Calculated properties

Crystal; Case; Method; Remark; Decimal log of the ratio of uptake rates on oxidized W and on SiO2 at 150 °C; Decimal log of the ratio of uptake rates on oxidized W and on SiO2 at 250 °C; Decimal log of the ratio of uptake rates on oxidized W and on SiO2 at 350 °C
native tungsten oxide, modeled as amorphous WO3 with 4.1 OH groups per nm², relative to amorphous SiO2 with 4.1 OH groups per nm²; initial uptake of tetraisopropoxohafnium with no inhibitor, partial pressure of the precursor: 10 Pa; transition-state theory on HSE06-D3(BJ)//r²SCAN+rVV10 (no better than guessing on published processes); "r2SCAN+rVV10 missed its lab check on sticking probabilities; first steps on ideal surfaces, not a film's selectivity; one patch of a glass that a learned potential made; the slab has a lower form; this approach missed its lab check on selectivity; uptake on oxidised W may be too high"; 0.0; 0.0; 0.0